Computed values

DFT (PBEsol) predicts that HfTiCu<sub>2</sub>Ge<sub>2</sub> (I4mm) has a calculated band-gap energy of 0.00 eV.

DFT-LDA gives the (100) surface of MgCd3HgTe5 (Imm2) (7.0 Å film) an E<sub>vac</sub> − E<sub>VBM</sub> of 5.35 eV.

DFT (PBE) predicts that a neutral H interstitial in SiGe (Pm) (32-atom cell) has a largest displacement magnitude among host-lattice atoms of 0.467 angstrom.

HSEsol predicts that the GeSi<sub>2</sub> (11-20) surface (P3m1) (7.9 Å film, hydrogen-capped) has an E<sub>vac</sub> − E<sub>CBM</sub> of 3.29 eV.